Calculations on SiMe3(NEt2) adsorbed on bare Mo(110) (adsorbed without dissociation, 0.89/nm²) with rev-vdW-DF2 (remark: the same calculation in r2SCAN+rVV10 missed its lab check) yield an adsorption energy (negative if bound) of -0.96 eV.

Calculations on pyrrole adsorbed on bare α-Al2O3(0001) (adsorbed without dissociation, 0.73/nm²) with r2SCAN+rVV10 yield an adsorption energy (negative if bound) of -1.39 eV.

With RPBE-D3//r2SCAN+rVV10, we obtain for HF adsorbed on chlorinated m-HfO₂(1̄11) (2.3 nm⁻² terminal Cl, 6.9 nm⁻² bridging Cl) (adsorbed without dissociation, 0.76/nm²) (remark: not checked against measurements; at best metastable, as a reacted form is lower in r2SCAN+rVV10) an adsorption energy (negative if bound) of -0.27 eV.

With r2SCAN+rVV10, we obtain for SiMe4 adsorbed on Si(100)-(2×1), with one OH and one H on each dimer, and every OH on the same side of the row (adsorbed without dissociation, 0.85/nm²) (remark: not checked against measurements) an adsorption energy (negative if bound) of -0.39 eV.

With RPBE-D3//r2SCAN+rVV10, we obtain for O₃ on 4H-SiC(0001) terminated by one H atom per surface Si atom (adsorbed without dissociation, 1.02/nm²) (remark: not checked against measurements; at best metastable, as a reacted form is lower in r2SCAN+rVV10) an adsorption energy (negative if bound) of -0.15 eV.

With r2SCAN+rVV10//rev-vdW-DF2, we obtain for CH₃CHNCH₃* on Ru(101̄1) (remark: the same calculation in rev-vdW-DF2 missed its lab check) an adsorption energy (negative if bound) of -2.59 eV and a formation energy (against CH4(g), NH3(g) and H2(g)) of 1.31 eV.

Calculations on CoCp(CO)2 adsorbed on hydroxylated monoclinic ZrO2(-111), with 4.5 bridging OH per nm² (coverage 0.75 per nm², intact) with ωB97M-V//r2SCAN+rVV10 (remark: not checked against measurements) yield an adsorption energy (negative if bound) of -0.93 eV.

With rev-vdW-DF2//r2SCAN+rVV10, we obtain for acetone adsorbed on bare Cu2O(111) (adsorbed without dissociation, 0.81/nm²) an adsorption energy (negative if bound) of -1.15 eV.